DFT results

NiCp2 adsorbed on Ru(0001), with a quarter layer of O in hcp hollows (2×2) (0.99 intact molecules per nm²) was studied in r²SCAN+rVV10 (remark: partly dissociated, with a bond stretched by over 18%), where its shortest bond from adsorbate C to surface Ru equals 2.22 Å, its shortest bond from adsorbate H to surface Ru equals 2.02 Å, its shortest bond from adsorbate Ni to surface O equals 1.97 Å, its largest change in Ni-C bond length on adsorption equals 1.478 Å, its largest change in C-C bond length on adsorption equals -0.055 Å and its largest change in C-H bond length on adsorption equals 0.032 Å.